- low-density a-InGaZnO4 model with ρ = 4.75 g·cm⁻³, O atom (bonded to 1 In and 3 Ga; 3.86 Å from the defect) at interstitial H (charge -1; as a hydroxyl; nearest metals Ga at 2.5 Å, Zn at 2.7 Å, In at 2.8 Å, In at 3.1 Å and In at 3.1 Å): LAK on r²SCAN geometries (remark: such values missed their lab check; a learned potential made the glass; metals trap two of the electrons, and in HSE06 such forms are almost never as stable as charge +1; includes a lasting rearrangement of the glass) quadrupole coupling C_Q of ¹⁷O 2.98 MHz